First-principles data

HSE06 on r2SCAN geometries run on amorphous In-Ga-Zn oxide (In:Ga:Zn = 1:4:1), O atom (bonded to 2 In, 1 Ga and 1 Zn; 2.73 Å from the defect) at interstitial H (charge -1; as H on metal; nearest metals Ga at 1.6 Å, Zn at 1.8 Å, Ga at 2.8 Å, Ga at 2.9 Å and In at 3.1 Å) (remark: such values missed their lab check; a learned potential made the glass; usually not the lowest form at this charge; includes a lasting rearrangement of the glass) finished: C_Q(¹⁷O) = 3.02 MHz
HSE06 on r2SCAN geometries run on a-GaZnO (Ga:Zn = 1:2), O atom (bonded to 1 Ga and 2 Zn at 1.80 to 1.97 Å), pristine, quenched model 7 (remark: such values missed their lab check; a learned potential made the glass) finished: C_Q(¹⁷O) = 4.27 MHz
HSE06 on r2SCAN geometries run on a-InZnO (In:Zn = 1:2), O atom (bonded to 1 In and 3 Zn; 3.47 Å from the defect) at interstitial H (charge -1; as a hydroxyl; nearest metals Zn at 2.4 Å, Zn at 2.4 Å, In at 2.6 Å, In at 2.7 Å and Zn at 2.7 Å) (remark: such values missed their lab check; a learned potential made the glass; it may ionize in a larger cell; metals trap two of the electrons, and in HSE06 such forms are almost never as stable as charge +1; includes a lasting rearrangement of the glass) finished: C_Q(¹⁷O) = -3.01 MHz
r2SCAN run on a-GaZnO (Ga:Zn = 5:1), O atom (bonded to 3 Ga at 1.86 to 1.90 Å) (the 2nd highest in coupling of 3 such), pristine, quenched model 7 (remark: such values missed their lab check; a learned potential made the glass) finished: C_Q(¹⁷O) = 5.63 MHz, electric field gradient asymmetry parameter = 0.45
r2SCAN run on a-InGaO (In:Ga = 1:5), O atom (bonded to 1 In and 2 Ga; 3.89 Å from the defect) at interstitial H (charge -1; as a hydroxyl; nearest metals Ga at 2.6 Å, Ga at 2.7 Å, Ga at 2.8 Å, Ga at 2.9 Å and Ga at 3.0 Å) (remark: such values missed their lab check; a learned potential made the glass; metals trap two of the electrons, and in HSE06 such forms are almost never as stable as charge +1; includes a lasting rearrangement of the glass) finished: C_Q(¹⁷O) = 5.76 MHz, electric field gradient asymmetry parameter = 0.22
r2SCAN run on a-InGaO (In:Ga = 2:1), O atom (bonded to 2 In and 1 Ga; 2.98 Å from the defect) at interstitial H (charge -1; as H on metal; nearest metals In at 1.9 Å, In at 1.9 Å, Ga at 2.3 Å, In at 3.2 Å and Ga at 3.3 Å) (remark: such values missed their lab check; a learned potential made the glass; usually not the lowest form at this charge) finished: C_Q(¹⁷O) = 4.87 MHz, electric field gradient asymmetry parameter = 0.50
LAK on r2SCAN geometries run on a-InGaO (In:Ga = 1:2), O atom (bonded to 3 In and 1 Ga; 2.69 Å from the defect) at an O vacancy (charge 0; the missing O was bonded to 3 In and 1 Ga; nearest metals Ga at 1.8 Å, In at 2.0 Å, In at 2.0 Å, In at 2.8 Å and In at 3.6 Å) (remark: such values missed their lab check; a learned potential made the glass) finished: C_Q(¹⁷O) = 2.51 MHz
LAK on r2SCAN geometries run on Ga2O3 (amorphous), O atom (bonded to 3 Ga; 1.96 Å from the defect) at an O vacancy holding one H (charge +1; as H on metal; the missing O was bonded to 3 Ga; nearest metals Ga at 1.7 Å, Ga at 2.1 Å, Ga at 2.3 Å, Ga at 3.3 Å and Ga at 3.3 Å) (remark: such values missed their lab check; a learned potential made the glass) finished: C_Q(¹⁷O) = 4.73 MHz
HSE06 on r2SCAN geometries run on a-In–Ga–Zn–O with cation ratio In:Ga:Zn = 1:3:6, O atom (bonded to 4 Zn at 1.92 to 2.01 Å), pristine, quenched model 5 (remark: such values missed their lab check; a learned potential made the glass) finished: C_Q(¹⁷O) = 1.15 MHz
r2SCAN run on a-GaZnO (Ga:Zn = 1:1), O atom (bonded to 2 Ga and 1 Zn; 3.09 Å from the defect) at an O vacancy holding one H (charge +1; as H on metal; the missing O was bonded to 1 Ga and 3 Zn; nearest metals Zn at 1.9 Å, Zn at 1.9 Å, Ga at 2.0 Å, Zn at 2.4 Å and Zn at 3.7 Å) (remark: such values missed their lab check; a learned potential made the glass) finished: C_Q(¹⁷O) = 6.35 MHz, electric field gradient asymmetry parameter = 0.08
HSE06 on r2SCAN geometries run on a-In–Ga–Zn–O with cation ratio In:Ga:Zn = 3:2:1, O atom (bonded to 1 In, 2 Ga and 1 Zn; 2.28 Å from the defect) at an O vacancy holding one H (charge +1; as H on metal; the missing O was bonded to 1 In, 2 Ga and 1 Zn; nearest metals Ga at 1.8 Å, In at 2.0 Å, Ga at 2.6 Å, Zn at 3.1 Å and Ga at 3.2 Å) (remark: such values missed their lab check; a learned potential made the glass) finished: C_Q(¹⁷O) = 2.11 MHz
HSE06 on r2SCAN geometries run on a-In–Ga–Zn–O with cation ratio In:Ga:Zn = 3:1:1, O atom (bonded to 2 In and 1 Ga at 1.84 to 2.18 Å), pristine, quenched model 6 (remark: such values missed their lab check; a learned potential made the glass) finished: C_Q(¹⁷O) = 3.97 MHz
LAK on r2SCAN geometries run on a-GaZnO (Ga:Zn = 2:1), O atom (bonded to 2 Ga and 1 Zn; 2.82 Å from the defect) at an O vacancy holding one H (charge +1; as H on metal; the missing O was bonded to 3 Ga; nearest metals Ga at 1.6 Å, Ga at 2.7 Å, Ga at 3.2 Å, Ga at 3.4 Å and Zn at 3.4 Å) (remark: such values missed their lab check; a learned potential made the glass) finished: C_Q(¹⁷O) = 4.66 MHz
r2SCAN run on a-InZnO (In:Zn = 2:1), O atom (of a hydroxyl; neighbours Zn at 1.98 Å (which has 4 O), In at 2.23 Å (6 O), In at 2.27 Å (6 O); H at 0.969 Å; 0.97 Å from the defect) at an O vacancy holding two H (charge +2; as one H on metal and a hydroxyl; the missing O was bonded to 3 In and 1 Zn; nearest metals In at 2.1 Å, In at 2.1 Å, In at 2.6 Å, Zn at 2.9 Å and In at 3.2 Å) (remark: such values missed their lab check; a learned potential made the glass) finished: C_Q(¹⁷O) = -5.87 MHz, electric field gradient asymmetry parameter = 0.23
HSE06 on r2SCAN geometries run on amorphous In-Zn oxide (In:Zn = 1:3), O atom (bonded to 1 In and 3 Zn; 2.86 Å from the defect) at interstitial H (charge -1; as H on metal; nearest metals Zn at 1.5 Å, Zn at 1.8 Å, Zn at 2.1 Å, Zn at 2.7 Å and Zn at 3.1 Å) (remark: such values missed their lab check; a learned potential made the glass; usually not the lowest form at this charge) finished: C_Q(¹⁷O) = -2.12 MHz
HSE06 on r2SCAN geometries run on InGaZnO4 (amorphous), O atom (bonded to 2 Ga and 1 Zn; 3.98 Å from the defect) at an O vacancy holding one H (charge -1; as H on metal; the missing O was bonded to 2 In and 2 Zn; nearest metals Zn at 1.8 Å, Zn at 2.0 Å, In at 2.1 Å, In at 2.6 Å and Zn at 3.8 Å) (remark: such values missed their lab check; a learned potential made the glass; it may ionize in a larger cell; metals trap two of the electrons, and in HSE06 such forms are almost never as stable as charge +1) finished: C_Q(¹⁷O) = 5.55 MHz